Simulation summary

According to DFT-HSE06, neutral S$_{Se}$ in SrGa$_2$S$_2$Se$_2$ (Cccm, #66) (42-atom simulation cell) has an average outward breathing displacement of the defect's nearest neighbours of -0.034 Å and a maximum host-atom displacement Δr$_{max}$ of 0.074 Å.

At the DFT-r2SCAN level, neutral V$_{Li}$ in K$_2$LiAlH$_6$ (Fm-3m, #225) (40-atom simulation cell) shows an average outward breathing displacement of the defect's nearest neighbours of 0.088 Å and a maximum host-atom displacement Δr$_{max}$ of 0.088 Å.